Calculated properties

LDA gives C16H4I4N4 (space group P-1) (remark: doubtful: it includes the strain energy of another functional's geometry) a formation energy of 0.17 eV per atom.